Computed values

the reaction H2O2* → 2 OH* on Rh(111) precovered with 1.9 (EtCp) per nm² (1.57 nm² cell) was studied in harmonic transition-state theory on r2SCAN+rVV10//rev-vdW-DF2 (remark: the same calculation in rev-vdW-DF2 missed its lab check on clean surfaces' barriers; any barrier to entering the layer is left out; the slab's lower magnetic state isn't used), where its base-10 logarithm of the reaction probability per incident gas molecule at 300 °C, if not blocked by the layer equals 0.0.
Within HSE06 ΔSCF on r2SCAN+rVV10 geometries, a surface Hf atom (bonded to 6 O, and to O of the adsorbate; 1.7 Å below the adsorbate-free surface's top heavy atom; one of 3 alike) beside intact adsorbed dicobalt hexacarbonyl tert-butylacetylene on (-111)-oriented monoclinic HfO2 after surface hydroxylation (2.3 × 10¹⁴ terminal and 2.3 × 10¹⁴ bridging OH groups/cm²) (coverage 0.76 per nm²) (remark: its lab check passed, but had no case like this; its calibration, in a metal, may not carry over; less sure, as electrons probably drifted into a level that the hole pulls down; less sure for a transition metal in a compound) is found to have a Hf 4f7/2 binding energy (referenced to the vacuum level of the adsorbate-free surface, calibrated to one measured line) of 21.64 eV.
A carbon–lanthanum defect pair (C_O–La_Zr) in monoclinic zirconia [P21/c] (charge +3, on the O site with 3 Zr at 2.05 to 2.16 Å) was studied in DFT-r2SCAN (remark: such values missed their lab check, which had only other elements), where its Zr 3d binding energy shift relative to defect-free bulk in the initial-state approximation (single atom 2.7 Å from the defect centre) equals 0.60 eV, its Zr 3d binding energy shift relative to defect-free bulk in the initial-state approximation (single atom 3.2 Å from the defect centre) equals 0.78 eV and its Zr 3d binding energy shift relative to defect-free bulk in the initial-state approximation (single atom 3.3 Å from the defect centre) equals 0.40 eV.
Within r2SCAN ΔSCF on r2SCAN+rVV10 geometries, a C atom (bonded to 2 H, O and C; one of 5 alike) of intact adsorbed Nb(OEt)5 on hydroxylated α-Al2O3(0001) (15.3 bridging OH/nm²) (coverage 0.73 per nm²) (remark: not checked against measurements) is found to have a core-level C 1s binding-energy shift (relative to C bonded to 2 H, O and C in gaseous Nb(OEt)5) of -0.84 eV, an initial-state part of the C 1s shift (relative to C bonded to 2 H, O and C in gaseous Nb(OEt)5) of -0.10 eV and a final-state (screening) part of the C 1s shift (relative to C bonded to 2 H, O and C in gaseous Nb(OEt)5) of -0.74 eV.
wet-chemical oxidation of the Ge-H bond in GeH(GeH3)2-H (cluster model for Ge) with an aqueous Cl2 solution (3 further explicit waters, etchant at 1 mol/L, one-step oxidation) was studied in LC-ωPBE-D3(BJ)/SMD//B3LYP-D4 (remark: this method missed its lab check; rough, as its top isn't a saddle; ωB97M-V's barriers for Ge and SiGe are far above those from measured etch rates), where its Gibbs energy of activation at 25 °C taken as the largest increase from the reactants or any preceding minimum equals 18.4 kJ/mol and its base-10 logarithm of the per-bond Eyring rate in s⁻¹ at 25 °C and an etchant concentration of 1 mol L⁻¹ equals 9.6.
Within r2SCAN+rVV10, a neutral Ga atom on Si's site in Br-covered Si(001)-2×1 (2.36 nm² cell) is found to have a mean bond length ⟨d(Ga–host)⟩ for Ga at a site in the 6th atomic layer of 2.38 angstrom, a mean gallium–host bond length in the ninth atomic layer of 2.38 angstrom and a mean Ga–host bond length in the top atomic layer, without that site's Br of 2.38 angstrom.
A lithium–fluorine defect pair (Li_Ga–F_i) in gallium nitride (charge -1, atom: N with 1 F at 1.49 Å and 3 Ga at 1.95 to 1.99 Å, 1.5 Å from the defect) was studied in r2SCAN ΔSCF (remark: such values missed their lab check), where its ΔE_B(N 1s) relative to the perfect crystal equals 1.68 eV, its N 1s BE shift due to initial-state effects, relative to the perfect lattice equals 1.73 eV and its screening contribution to the N 1s binding-energy shift with respect to the pristine crystal equals -0.05 eV.
Within DFT-PBEsol, Si substituting for Ru at the Σ7 (321)[-111] symmetric tilt grain boundary in CsCl-type RuAl (1.0 solute atoms per nm²) (remark: not checked against measurements) is found to have a segregation energy at the most favorable site relative to the corresponding bulk RuAl site, negative if segregating of -1.05 eV.
A molybdenum atom occupying a gallium lattice site in β-gallium oxide [C2/m] (charge 0, spin 3/2, on the Ga site with 6 O at a mean 2.00 Å, about Cs symmetry, nucleus: O with 2 Ga at 1.82 Å and 1 Mo at 2.06 Å, 2.06 Å from the atom with the most spin) was studied in DFT-HSE06, where its ¹⁷O A_iso equals 1.75 MHz, its axial component of the ¹⁷O hyperfine tensor, (A∥ − A_iso)/2 equals -1.76 MHz, its ¹⁷O C_Q equals 6.06 MHz, its EFG asymmetry parameter η equals 0.30, its net spin within the atom's Voronoi cell equals 0.093 electrons and its net s-electron spin within the atom's projector augmented-wave sphere equals -0.001 electrons.
Within DFT-r2SCAN, Ag segregated to a substitutional site at the Σ5 (210)[001] STGB in fcc Cu (one Ag atom per 0.14 nm² of boundary, pulled along its normal at 0 K with the lateral lattice held, 30-site bicrystal 3.6 Å across at its narrowest with boundaries 12 Å apart, strain counted from the clean bicrystal's length) (remark: not fully relaxed) is found to have a largest void radius at 21% strain (measured to the nearest nucleus) of 2.8 angstrom and a max. lateral slip, neighbouring atoms, 21% strain of 1.2 angstrom.
Within ωB97M-V/SMD//B3LYP-D4, breaking of the Si–N bond in the SiCN model compound Si(CH3)(NH2)2-NHSiH3 by the HO2⁻ ion (its O–O bond remaining unbroken) under aqueous conditions (3 further explicit waters, etchant at 1 mol/L, associative path) (remark: this method missed its lab check) is found to have a ΔG(separated reactants → reactant complex) at 25 °C of 13.8 kJ/mol, an activation free energy from the separated reactants to the first transition state (Si–O bond formation) at 25 °C of 41.5 kJ/mol, a ΔG for forming the first intermediate, an adduct, from the separate reactants at 25 °C of 39.1 kJ/mol, a G_rel of the 2nd TS (H transfer, 25 °C, reference: reactants at infinite separation) of 66.7 kJ/mol, a ΔG(IM2) relative to isolated reactants (adduct, T = 25 °C) of 62.7 kJ/mol and a product-complex free energy at 25 °C, referenced to the free reactants of -14.7 kJ/mol.
Within DFT-r2SCAN, Li/Ta co-doped zinc-blende GaN (4.17% Li and 4.17% Ta, as fractions of cation sites) (stress-free, one quasi-random Ga44Li2Ta2N48 cell) (remark: the same calculation in HSE06 missed its lab check) is found to have a computed E_g (counting any defect levels) of 0.87 eV.